{"compound": "PuRu2Si2", "space_group": "Fmmm", "system": "+3.6% biaxial strain in the (001) plane, other dimensions held", "method": "MVS", "remark": "not the ground state", "theoretical electronic band gap [eV]": 0.00}